Task: estimate the r2SCAN result for rhombohedral In2N3Y in R3m.
Answer: energy of formation -0.64 eV/atom

Q: What does r2SCAN give for monoclinic In2NbO8Ru in P2/c?
A: The energy of formation is -1.93 eV/atom.

Q: What does r²SCAN+U give for Fe3TiO6 in P1?
A: The energy of formation is -2.13 eV/atom.

Task: estimate the r2SCAN result for rhombohedral Co2Cu5Ni in R-3m.
Answer: energy of formation 0.05 eV/atom

Q: What does r²SCAN+rVV10 give for tetragonal Bi5ScSn3 in P4/nmm?
A: The energy of formation is -0.09 eV/atom.

Task: estimate the r²SCAN+rVV10 result for tetragonal HgI6W in P42/mcm.
Answer: energy of formation 0.00 eV/atom

Q: What does r2SCAN give for monoclinic LaN3W2 in P2/m?
A: The energy of formation is -0.77 eV/atom.

Task: estimate the r2SCAN result for orthorhombic CoPd5Se4 in I222.
Answer: energy of formation -0.25 eV/atom

Task: estimate the r2SCAN result for hexagonal BClK4N2 in P63/mmc.
Answer: energy of formation -0.89 eV/atom

Q: What does r2SCAN give for orthorhombic Ag3O4V in Pnma?
A: The energy of formation is -1.20 eV/atom.

Task: estimate the r2SCAN result for Tc5RuSb in P21/m.
Answer: energy of formation -0.01 eV/atom

Q: What does r²SCAN+U+rVV10 give for orthorhombic AgFeO4Se in Pbca?
A: The energy of formation is -1.02 eV/atom.

Task: estimate the r2SCAN result for orthorhombic CuGa2Si2 in Cmcm.
Answer: energy of formation -0.01 eV/atom

Task: estimate the r²SCAN+rVV10 result for monoclinic As2InRu in Pm.
Answer: energy of formation -0.26 eV/atom

Task: estimate the r²SCAN+rVV10 result for rhombohedral AlAsO6Zn2 in R3.
Answer: energy of formation -2.03 eV/atom

Task: estimate the r2SCAN result for triclinic AlGa3O6 in P-1.
Answer: energy of formation -2.39 eV/atom

Q: What does r2SCAN give for tetragonal Ga9W in P4/mmm?
A: The energy of formation is 0.17 eV/atom.

Task: estimate the r2SCAN result for Gd2UO6 in Immm.
Answer: energy of formation -3.67 eV/atom

Task: estimate the LAK result for LiCaP in P4/nmm.
Answer: energy of formation -1.13 eV/atom

Q: What does r2SCAN give for cubic FeGaMnV in F-43m?
A: The energy of formation is -0.20 eV/atom.

Q: What does r2SCAN give for Ta4Ge in C2?
A: The energy of formation is -0.18 eV/atom.

Q: What does r2SCAN give for hexagonal N6Nb3V2 in P63/mcm?
A: The energy of formation is -1.19 eV/atom.

Task: estimate the r²SCAN+rVV10 result for MnP-type PRu.
Answer: energy of formation -0.64 eV/atom

Q: What does r²SCAN+rVV10 give for Mn3TeCl10 in Pnn2?
A: The energy of formation is -1.31 eV/atom.